When delta-AuSn (P6$_{3}$/mmc) is calculated with HSE06 (remark: doubtful: the k-mesh, or the interpolation on it, may be too coarse; without LO-TO splitting), the highest zone-center phonon is 154 cm-1.
We ran r²SCAN+rVV10 on Ra$_{4}$TeSeF$_{4}$ (Cmmm) and found that its electron effective mass is 0.72 m_e.